Computed values

- interstitial Sr in p-OSG (SiCOH), CH3/Si = 2/3, charge state +1, averaged over the lowest-energy site in each cell: r²SCAN (remark: this method missed its lab check; the glass is a bond-switching model) nearest-neighbor distance of Sr 2.61 Å